{"compound": "CdZnPb2As4", "space_group": "I-4", "method": "DFT-r2SCAN", "N(E) within ~0.4 eV of E_F [states/eV per atom]": 0.092}
{"compound": "YScCu2", "space_group": "P4/mmm, tetragonal", "system": "(110) facet, t_film = 9.4 Å", "method": "DFT-r2SCAN", "electron work function [eV]": 3.3}